DFT results

GGA-PBEsol predicts that P diffusion along the Σ5 (310)[001] symmetric tilt grain boundary in fcc Cu (remark: the same calculation in r2SCAN missed its lab check; may depend on the cell's width) has a migration barrier of the P interstitial or interstitialcy (along [1-30]) of 1.45 eV.